| formula | method | electronic part of the relative permittivity (εel) | experiment |
|---|---|---|---|
| GaN | RPBE | 6.12 | electronic permittivity = 5.35 (hexagonal, 298 K) |